compound  case  method  remark  result
Pd(111) with O at the transition state for inward diffusion  end states: most stable surface site and most stable subsurface site down to 2.15 Å, moving atom: the most weakly adsorbed of 6 O per cell (10.1 nm⁻²), others remain adsorbed  rev-vdW-DF2  the highest saddle may be that of a move along the surface; the saddle leads to a state with another adatom moved  Δz of O from the topmost clean-surface atoms (positive outward) 1.35 angstrom; nearest O–Pd separation 1.94 angstrom; distance between O and its nearest O neighbour in the adsorbed layer 2.66 angstrom; O Bader charge -0.62 e
transition-state structure for O diffusing into Ti5Si3(0001) (Si/Ti termination)  end states: most stable surface site and most stable subsurface site down to 2.15 Å, moving atom: the most weakly adsorbed of 2 O per cell (4.2 nm⁻²), others remain adsorbed  rev-vdW-DF2  the saddle leads to a state with another adatom moved  Δz of O from the topmost clean-surface atoms (positive outward) -0.02 angstrom; nearest O–Ti separation 1.80 angstrom; distance between O and its nearest O neighbour in the adsorbed layer 2.41 angstrom; O Bader charge -1.21 e
the transition state for diffusion of O into the Cu(111) surface  the most weakly bound atom of an adsorbed layer of 5.9 O atoms/nm² (3 per cell), with the others left on the surface, between its most stable site on the surface and that up to 2.15 Å deep  rev-vdW-DF2  the saddle leads to a state with another adatom moved  Δz of O from the topmost clean-surface atoms (positive outward) -0.47 angstrom; distance between O and its nearest O neighbour in the adsorbed layer 2.74 angstrom; O Bader charge -1.01 e
interstitial O beneath the TiN(100) surface  energetically most favourable site 2.15–4.3 Å into the slab, at 1.4 O atoms per square nanometre  rev-vdW-DF2  -  Δz of O from the topmost clean-surface atoms (positive outward) -3.15 angstrom; nearest O–Ti separation 1.89 angstrom; nearest O–N separation 2.16 angstrom; O Bader charge -1.09 e
transition state for diffusion of O into the Si-terminated hexagonal MoSi2(10-11) surface  5.6 O nm⁻² adsorbed layer with 4 atoms per cell, most weakly bound atom, between its lowest-energy site at depth 0 to 2.15 Å and that at depth 2.15 to 4.3 Å, other atoms of the layer left on the surface  rev-vdW-DF2  -  Δz of O from the topmost clean-surface atoms (positive outward) -3.34 angstrom; nearest O–Si separation 1.70 angstrom; nearest O–Mo separation 2.05 angstrom; distance between O and its nearest O neighbour in the adsorbed layer 4.53 angstrom; O Bader charge -1.63 e
the transition state for diffusion of O into the Al/Ni-terminated NiAl(110) surface  the most weakly bound atom of an adsorbed layer of 5.7 O atoms/nm² (4 per cell), with the others left on the surface, between its most stable site up to 2.15 Å deep and that 2.15 to 4.3 Å deep  rev-vdW-DF2  -  Δz of O from the topmost clean-surface atoms (positive outward) -1.92 angstrom; nearest O–Ni separation 1.91 angstrom; nearest O–Al separation 1.97 angstrom; distance between O and its nearest O neighbour in the adsorbed layer 3.24 angstrom; O Bader charge -1.62 e